Calculated properties

formula; system; method; remark; result
I-adsorbed Cu(111) (θ = 13.7 I/nm², initially adsorbate-free surface); reaction I(g) → I(surface), periodic surface cell, 0.66 nm² in area; r²SCAN+rVV10; "this method missed its lab check; a rebuilt layer, which a real surface needn't reach; r2SCAN+rVV10's magnetism here may be an artefact"; mean reaction energy (from zero up to this coverage) -2.16 eV
MoSi2; [1-11] step on the (110) surface, C11b structure, unreconstructed, one layer high, from the vicinal (3 2 -1) surface with terraces 9.8 Å wide, second lowest-energy edge termination in PBEsol at midway chemical potentials, whose least coordinated atom is Si with 5 neighbours, with 1 more Si atom per period than the crystal and its terraces would have; RPBE on rescaled PBEsol geometries; the same calculation in r2SCAN+rVV10 missed its lab check; "step formation energy per period (chemical potentials midway between the pure elements' limits) 718 meV; step formation energy per length (chemical potentials midway between the pure elements' limits) 157.5 meV/Å; step formation energy per period (Mo-rich, at pure Mo's chemical potential) 1068 meV; step formation energy per period (Si-rich, at pure Si's chemical potential) 369 meV"
amorphous Zr2Al2O7; reaction Al-O + NH3 → Al-NH2 + H-O of one molecule with one Al-O bond, at one 1.79 Å bond picked for a low product, with the attacked Al bonded to 4 O, and the leaving O to 2 Al and 1 Zr at angles of 112° and 135° to the bond; transition-state theory on r²SCAN+rVV10; "not checked against measurements; a learned potential made the glass; other bonds change too; the search is unsure in glasses with a metal; rough, as the saddle's unstable mode wasn't resolved; the attacked bond doesn't fully break; no tunnelling or back reaction"; "log10 of the rate per bond in s⁻¹ (in equilibrium with the gas at 1 bar, 400 °C) -10.4; log10 of the rate per bond in s⁻¹ (in equilibrium with the gas at 1 bar, 900 °C) -3.9"
otherwise H-passivated Si(001)-(2×1) surface; band of the antisymmetric Si-H stretch of SiH3 bonded to Ge (2 modes per cell) at the reacting site after the step SiH3Cl(g) → SiH3* + Cl* (at the two atoms of one dimer (bare Ge and bare Ge)), computational cell 2.4 nm² in area; r²SCAN+rVV10; the product may have lower forms; "mean length of the stretching bonds 1.483 Å; Cartesian force constant between the bond's two atoms (along the bond) 16.9 eV/Å²"
the gas-phase dissociation GaCl3(py)⁺ → GaCl2(py)⁺ + Cl; py: pyridine; ωB97M-V//ωB97X-D3(BJ); not checked against measurements; dissociation energy at 0 K 0.79 eV
gaseous HfMeF⁺; doublet, cation of: fluoro(methyl)hafnium; ωB97X-D3(BJ); -; "Hirshfeld charge on the Hf atom 1.19 e; Hirshfeld charge on the methyl ligand -0.01 e; Hirshfeld charge on the F atom -0.18 e; Hirshfeld spin population on the Hf atom 0.96; Hirshfeld spin population on the methyl ligand 0.03; Hirshfeld spin population on the F atom 0.01"
amorphous Si3N4 with 4.3 F and 4.3 NH per nm²; "etch step (*N)2SiF2 + H2O(g) → (*N)SiF2(OH) + *NH (H2O breaking the Si-N back bond; once the site has reacted with 1 HF), initial bond lengths at one Si site: Si–F 1.58 and 1.58 Å, Si–N 1.73 and 1.74 Å, cell area 1.16 nm²"; rev-vdW-DF2//r²SCAN+rVV10; "not checked against measurements; its edge-sharing tetrahedra may be unusually reactive; one patch of a glass that a learned potential made; one site of one small amorphous model; the surface is metastable, as it has a lower form"; reaction energy (from the separated reactants to the product) -0.61 eV
gas-phase dissociation NbEtCl4 → NbCl4 + C2H5; -; ωB97M-V//ωB97X-D3(BJ); not checked against measurements; bond dissociation energy at 0 K 1.47 eV